| Formula | Case | Method | Remark | Result |
|---|---|---|---|---|
| otherwise H-covered GaN(0001) | reaction NH3(g) + C2H5* → NH2* + C2H6(g) (exchange with a surface group; the molecule's H atom bonds to the surface group's C atom, and the rest of the molecule stays on the surface) at a surface Ga atom, H on three top atoms in four, a neighbouring Ga bears H, 1.05 nm² cell | HSE06-D3(BJ)//r²SCAN+rVV10 | not checked against measurements | E_rxn with the gaseous product still adsorbed, relative to the separated reactants -0.67 eV; desorption energy of the gaseous product 0.08 eV |
| a-Si3N4 with coverages of 4.3 nm⁻² for F and 4.3 nm⁻² for NH | etch step (*N)2(*NH)SiF + HF(g) + NH3(g) → (*N)(*NH)SiF2 + *NH + NH3(g) (HF breaking the Si-N back bond (to *N), with NH3 as the proton's relay), at the Si that starts bonded to F at 1.59, N at 1.69, N at 1.80 and N at 1.84 Å, whose 1.84 Å bond breaks, 1.16 nm² cell | r²SCAN+rVV10 | not checked against measurements; its edge-sharing tetrahedra may be unusually reactive; one patch of a glass that a learned potential made; one site of one small amorphous model; the surface is metastable, as it has a lower form | E_rxn (non-interacting products minus non-interacting reactants) -2.29 eV; energy of reaction from infinitely separated reactants to surface-bound products prior to desorption -2.79 eV; desorption energy of the gas-phase product 0.50 eV |
| reaction Ni(Me-amd)* + H* → Ni* + HMe-amd* on Al-terminated Ni2Al3(10-11) | HMe-amd: N,N'-dimethylacetamidine, Me-amd: N,N'-dimethylacetamidinate | rev-vdW-DF2 | this method puts whole depositions too far uphill | reaction energy at infinite separation of the adsorbed species 0.29 eV |
| α-cristobalite SiO2(101) surface with 4.9 single silanols/nm² | etch step (*NH)2(*O)SiF + HF(g) + NH3(g) → (*NH)2SiF2 + *OH + NH3(g) (HF breaking the Si-O back bond, with NH3 as the proton's relay; NH in place of two of the site's O neighbours), 1.63 nm² cell | r²SCAN+rVV10 | not checked against measurements | E_rxn (non-interacting products minus non-interacting reactants) -0.01 eV; ΔE on going from isolated reactants to isolated products at the preferred site among those tested -0.24 eV |
| elementary step SiH4* + I* ⟶ SiH3* + HI* on I-precovered Mo(110) at 6.2 I per nm² | 1.12 nm² cell | RPBE//rev-vdW-DF2 | not checked against measurements; the layer rearranges into a higher form than its reference, and a lower one may exist; it may split as it lands; an adsorbed state may be short-lived | reaction energy at infinite separation of the adsorbed species 1.11 eV |
| reaction ZrCp2Cl2* + AlI2* → ZrCp2Cl* + AlClI2* on Al-terminated D023-ZrAl3(110) | - | optB88-vdW//rev-vdW-DF2 | this method puts whole depositions too far uphill | reaction energy at infinite separation of the adsorbed species -0.43 eV |
| dissociation of adsorbed IrO(CH2CHCH2) into adsorbed Ir(CH2CHCH2) and O on Ir(100) | - | RPBE//rev-vdW-DF2 | this method puts whole depositions too far uphill | reaction energy at infinite separation of the adsorbed species -0.07 eV |
| fluorinated (0001)-oriented alpha-phase Al2O3, fluorine areal density 10.2×10¹⁴ cm⁻² | ligand transfer F* + Al(CH3)3 → CH3* + AlF(CH3)2, which hands CH3 to a top Al atom (originally bonded to 2 O and 2 F; already with 1 CH3 in place of as many F), 1.37 nm² cell | rev-vdW-DF2//r²SCAN+rVV10 | not checked against measurements; the ligand ends on another atom; the starting surface has a lower form | reaction energy from the most strongly bound state found to the separated products 1.67 eV |
| Si(111)-(2×2) in the adatom/rest-atom reconstruction, adsorbate-free | etch step XeF2(g) → F (on 1 Si) + XeF (on 1 Si) (XeF2 breaking its Xe-F bond), 1.54 nm² cell | RPBE//r²SCAN+rVV10 | not checked against measurements | reaction energy from the separated reactants to the product -3.63 eV |
| loss of one H atom from adsorbed CH3OH to the Ru(0001) surface, leaving CH2OH* and H*, at an oxygen precoverage of 5.9 atoms per nm² | 1.02 nm² cell | optB88-vdW//rev-vdW-DF2 | not checked against measurements | reaction energy at infinite separation of the adsorbed species 0.63 eV |
| reaction (Cp)* → CHCHCHCHCH* on Al/Ru-terminated RuAl(110) | - | r²SCAN+rVV10//rev-vdW-DF2 | not checked against measurements; the slab's lower magnetic state isn't used | reaction energy at infinite separation of the adsorbed species 0.13 eV |
| CHCCHCH2CHC* → CCHCH2CHC* + CH* on Pt(111) | - | optB88-vdW//rev-vdW-DF2 | not checked against measurements | reaction energy at infinite separation of the adsorbed species -0.75 eV |
| Ta(CH3O)4(NH2)* → Ta(CH3OH)(CH3O)3(NH)* on the N-terminated ε-TaN(10-11) surface | - | optB88-vdW//rev-vdW-DF2 | this method puts whole depositions too far uphill; a bond is so stretched that an adsorbate may be little more than its pieces | reaction energy at infinite separation of the adsorbed species 0.61 eV |
| conversion of the ring species cyclo[CCH2CHCHCCH2CHCH]* to cyclo[CCH2CHCHCCHCHCH]* with release of H* onto Rh(100) | - | rev-vdW-DF2 | not checked against measurements | reaction energy at infinite separation of the adsorbed species -0.11 eV |
| hydroxylated monoclinic ZrO2(001), with 7.5 bridging OH per nm² | reaction O-H* + O-Zr(C5H5)(NMe2)2* → (O)2Zr(C5H5)(NMe2)* + HNMe2 (later ligand exchange; following O-H* + ZrCp(NMe2)3 → O-Zr(C5H5)(NMe2)2* + HNMe2; the grafted Zr is bonded to two O and one OH of the surface), 1.07 nm² cell | RPBE//r²SCAN+rVV10 | not checked against measurements | reaction energy to the separated products -1.32 eV; ΔE_r (to separated products, best site found) -1.52 eV; reaction energy to the bound products, pre-desorption -1.44 eV; desorption energy of the gas-phase product 0.12 eV |
| the reaction CCHCHCHCHC* → CCHCHCCHC* + H* on Mo/Si-terminated tetragonal MoSi2(110) | - | r²SCAN+rVV10//rev-vdW-DF2 | not checked against measurements | reaction energy at infinite separation of the adsorbed species 0.30 eV |